Computed values

HSEsol gives a 2D sheet of BiSb₅SeTe₈ (space group Cm) (2L) (remark: doubtful) an E_vac − E_VBM of 5.0 eV. TASK gives a 2D sheet of GeP (space group P3̄m1) (3L) an E_vac − E_VBM of 4.4 eV. TPSS gives the (11-20) surface of In3Al2Sb5 (space group R3m) (9.0 Å film) an E_vac − E_VBM of 4.7 eV. MS1 gives Hf(Zr)[0] in a sheet of Hf₃Zr₂Se₁₀ (30 atoms/cell) an E_vac − E_VBM of 5.7 eV. r2SCAN predicts that Te(S) in a sheet of InGeS₃ (doped with 4.17% tellurium) (remark: doubtful) has an E_vac − E_VBM of 6.5 eV. PBEsol gives the (001) surface of HfS2 (space group Fd-3m) (7.7 Å film) an E_vac − E_VBM of 5.7 eV. r2SCAN gives the (010) surface of MgCd2STe2 (space group Imm2) (19.9 Å film) an E_vac − E_VBM of 5.8 eV. HSE06 gives the (11-20) surface of Ga3AlPSb3 (space group P3m1) (8.4 Å film) an E_vac − E_VBM of 5.2 eV.